* gas-phase reaction MoH2Cp2 + cyclo[OSiH2OSiH2OSiH2OSiH2] → MoH(OSiH2OSiH2OSiH2OSiH3)Cp2, second reactant: a molecular model of a siloxane ring of four Si; surface modeled: silica: ωB97M-V//ωB97X-D3(BJ) (remark: not checked against measurements) reaction enthalpy at 298 K 89.6 kJ/mol, Gibbs energy of reaction at 100 °C and 1 bar 156.5 kJ/mol, Gibbs energy of reaction at 200 °C and 1 bar 174.9 kJ/mol, Gibbs energy of reaction at 300 °C and 1 bar 193.2 kJ/mol, Gibbs energy of reaction at 400 °C and 1 bar 211.4 kJ/mol
* gaseous TiBr: r2SCAN-D4//PBE0-D3(BJ) energy of the broken-symmetry doublet relative to the quartet 56.4 kJ/mol
* triclinic HfZrO4 (space group P-1, #2), Ta interstitial defect (Ta_i), ordered phase of the alloy: r2SCAN with HSE06 band edges (remark: a lower state may be missing; an unsure finite-size correction) zero phonon line (hole capture at charge +3) 2.95 eV, relaxation energy (hole capture at charge +3) 0.73 eV, mean phonon energy (hole capture at charge +3) 69 meV, lower bound on the Huang Rhys factor (hole capture at charge +3) 10.7, classical barrier to nonradiative capture (hole capture at charge +3) 1.67 eV, emission width at 300 K (hole capture at charge +3) 0.57 eV
* O-for-N substitution in the TiN(001)/a-SiO2/TiN(001) stack (excess O: 1.7 nm⁻²), 4.2 Å deep in the electrode from interface 2, site with 6 Ti nearest neighbours, areal density 8.6×10¹³ cm⁻²: HSE06 hybrid DFT (remark: one site in one model; not checked against measurements) formation energy at the electrode's Fermi level (against O2 molecules and N2 molecules) -1.40 eV
* a Si dangling bond (backed by two C and one N) near the interface of nitrided SiO2 on 4H-SiC(11-20), 0.6 Å into the 4H-SiC from interface 1, total charge 0, reaction: Si• + H2O → Si-OH + H: HSE06 hybrid DFT (remark: one path at one site in one model; an end point may not be fully relaxed; not checked against measurements) reaction energy (final less initial state) 0.07 eV
* Ir(111) clean surface, reaction C5H5* + H* → CpH (ligand's removal by adsorbed hydrogen; following CpH → C5H5* + H*), cell cross-section 1.02 nm² parallel to the surface: r2SCAN+rVV10 (remark: not checked against measurements) reaction energy (to the separated products) 2.95 eV, reaction energy (to the adsorbed products, before desorption) 0.62 eV, desorption energy of the gaseous product 2.33 eV
* an O vacancy near the interface of Al2O3 on Al0.25Ga0.75N(0001), 2.7 Å into the amorphous Al2O3 from interface 1, the Ga face, (0001), of Al0.25Ga0.75N against Al2O3, at a site bonded to 4 Al, Fermi level at the VBM of Al0.25Ga0.75N, against O2 molecules: HSE06 hybrid DFT (remark: one site in one model; not checked against measurements) formation energy (charge +1) 3.01 eV
* amorphous SiOCN with 11 at.% H (Si40O40N18C10H14 model), reaction Si-O + NH3 → Si-NH2 + H-O of one molecule with one Si-O bond, at one 1.63 Å bond picked as typical, with the attacked Si bonded to 1 O, 2 N and 1 C, and the leaving O to 2 Si at an angle of 114° to the bond, with the molecule beside it, before it reacts: r2SCAN+rVV10 (remark: the glass is a bond-switching model) Bader charge of the attacked Si 3.05 e, Bader charge of the leaving O -1.63 e, Bader charge of the molecule's N -1.23 e, Bader charge of the transferred H 0.42 e